Calculated properties

r2SCAN run on Ge7Si5 (space group P3m1) finished: a-axis length = 3.937 Å, unit-cell edge length c = 19.28 Å